HISS+SOC predicts that Al4PAs2Sb (I-42m, #121) has a calculated Eg (direct) of 1.994 eV.
HISS predicts that W3MoS3Se5 (P3m1, #156) (under biaxial strain of +2% in the (0001) plane) has a calculated Eg (direct) of 0.984 eV.
hybrid DFT (HSE06) gives MgCd2HgS4 (Pm, #6) (-2.4% uniaxial strain parallel to [001]) a calculated Eg (direct) of 2.142 eV.
DFT (r2SCAN) predicts that Mg2STe (I-42d, #122) (at a pressure of 3 GPa) has a calculated Eg (direct) of 3.197 eV.
DD-r2SCANH predicts that Rb2SeSO5 (P1, #1) has a calculated Eg (direct) of 7.880 eV.
hybrid DFT (HSE06) predicts that KTiF5 (Immm, #71) (lattice fixed to that of KZrF5) has a calculated Eg (direct) of 6.356 eV.
hybrid DFT (HSE06) predicts that PbGaAlS4 (P4/nbm, #125) has a calculated Eg (direct) of 2.895 eV.
HSE06+D3(BJ) gives Sn2ZrSe6 (R-3, #148) (under biaxial strain of -3.6% in the (0001) plane, other dimensions fixed) a calculated Eg (direct) of 1.233 eV, a strain-induced change in total energy of 29.82 meV/atom and an average in-plane stress (tensile positive) of -5.792 GPa.